Simulation summary

We ran r2SCAN with half a core hole on an O atom (neighbours In at 2.08 Å (which has 5 O), In at 2.16 Å (6 O), In at 2.19 Å (5 O), In at 2.33 Å (6 O); 2.54 Å from the defect) at an O vacancy (charge 0; the missing O was bonded to 3 In and 1 Zn; nearest metals Zn at 1.6 Å, In at 2.0 Å, In at 2.2 Å, In at 2.4 Å and In at 3.6 Å) in amorphous In-Ga-Zn-O (In:Ga:Zn = 5:1:3) (broadening width 1 eV, energies corrected to reproduce the experimental peak in ZnO) (remark: not checked against measurements; a learned potential made the glass; it may ionize in a larger cell) and found that its peak cross-section of the O K-edge absorption (1st of 3 peaks) is 0.99 Mb, its peak cross-section of the O K-edge absorption (2nd of 3 peaks) is 0.83 Mb and its peak cross-section of the O K-edge absorption (3rd of 3 peaks) is 0.76 Mb.